Simulation summary

Zr$_4$O$_4$TeS$_3$ (space group Cm)
functional: SevenNet-0 (machine-learned potential)
remark: doubtful: it includes the strain energy of another functional's geometry
mixing enthalpy with respect to P63mc ZrOTe and P63mc ZrOS: 3.629 meV atom⁻¹